Simulation summary

Formula & Case & Theory & Remark & Lower bound on the orders of magnitude by which uptake is faster on Mo(110) than on AlN at 250 °C & Lower bound on the orders of magnitude by which uptake is faster on Mo(110) than on AlN at 400 °C & Lower bound on the orders of magnitude by which uptake is faster on Mo(110) than on AlN at 550 °C & Upper limit of the log10 uptake-rate ratio Mo(110)/AlN at 250 °C & Upper limit of the log10 uptake-rate ratio Mo(110)/AlN at 400 °C & Upper limit of the log10 uptake-rate ratio Mo(110)/AlN at 550 °C \\
\hline
clean Mo(110) vs. AlN(0001) with 75% of the top-layer Al atoms capped by NH$_{2}$ and the other 25% by NH$_{3}$ & initial uptake of MoO2Cl2 after the inhibitor butanal (100 Pa; a full layer wherever it stays), precursor partial pressure 10 Pa & transition-state theory on r²SCAN+rVV10 (no better than guessing on published processes) & this method missed its lab check on sticking probabilities; first steps on ideal surfaces, not a film's selectivity; the limits are for a further step that takes 1 s or no time; this approach missed its lab check on selectivity; uptake on AlN is rough; uptake on Mo(110) is rough & -8.7 & -6.5 & -5.1 & -5.4 & -4.0 & -3.0 \\